Compound & Case & Theory & Remark & Isotropic ²⁹Si hyperfine coupling a [MHz] & Axial ²⁹Si hyperfine coupling b (A∥ = a + 2b) [MHz] \\
\hline
diamond cubic elemental silicon & point defect Au$_{\mathrm{Si}}$, charge +1, spin 1, about Cs symmetry, nucleus: Si with 3 Si at 2.33 to 2.38 Å and 1 Au at 2.44 Å, 2.44 Å from the atom with the most spin, mean of 2 alike & r2SCAN on HSE06 geometries & the ground state is unsure; the isotropic part lacks core polarization & -35.0 & -12.7 \\